According to PET-OMAD-S (machine-learned potential), T′-phase CuLa$_{2}$O$_{4}$ (uniaxial strain ε = +0.5% along [100]) has a strain energy of 0.257 meV atom⁻¹ and a longitudinal stress in uniaxial tension (+) or compression (−) of 1.108 GPa.

According to PBEsol+D3, Mg2SnGeN4 (Pc) has an electron effective mass of 0.19 m_e.